Computed values

am-InGaZnO₄, Zn atom (with a share of the trapped electrons; neighbours O at 1.99, 2.00 and 2.18 Å; nearest metal Ga at 2.51 Å; 1.81 Å from the defect) at an O vacancy (charge 0; the missing O was bonded to 1 In, 1 Ga and 2 Zn; nearest metals Ga at 1.7 Å, Zn at 1.8 Å, Zn at 2.3 Å, In at 2.4 Å and Zn at 3.2 Å); r2SCAN (remark: a learned potential made the glass); sphere-projected s population difference for the same atom (defective minus defect-free): 0.09
amorphous 4:2:3 indium-gallium-zinc oxide, In atom (with a share of the trapped electrons; neighbours O at 2.10, 2.13 and 2.23 Å; nearest metal Zn at 2.61 Å; 4.19 Å from the defect) at an O vacancy holding one H (charge -1; as H on metal; the missing O was bonded to 3 In and 1 Zn; nearest metals In at 2.2 Å, In at 2.2 Å, Zn at 2.3 Å, In at 2.3 Å and Ga at 3.2 Å); r2SCAN (remark: a learned potential made the glass; it may ionize in a larger cell; metals trap two of the electrons, and in HSE06 such forms are almost never as stable as charge +1); sphere-projected s population difference for the same atom (defective minus defect-free): 0.15